Computed values

orthorhombic Y2Pt3PdGa4 [C222], gallium-site zinc (Zn_Ga) (site 2 of 3), 1 out of 12 by LDA → electronic density of states near the Fermi level (within about 0.4 eV) 0.550 states/eV per atom
CoPt4Ni3 [C2/m], neutral Ni-on-Pt antisite (next to 6 Ni and 6 Pt), 24-atom cell by r²SCAN+rVV10 → electronic density of states near the Fermi level (within about 0.4 eV) 0.744 states/eV per atom, degree of spin polarisation around EF -53.72 %, cell spin magnetic moment 17.62 Bohr magnetons, largest on-site spin moment 2.114 Bohr magnetons
CaAg6Al6 [C2/m], In substituting for Ag (site 3 of 3), 1 in 12 by r2SCAN → electronic density of states near the Fermi level (within about 0.4 eV) 0.275 states/eV per atom
orthorhombic Cu2HgSnS2Te2 [Fmm2], mercury-site gallium (Ga_Hg), 1 out of 4 by AM05 → electronic density of states near the Fermi level (within about 0.4 eV) 0.192 states/eV per atom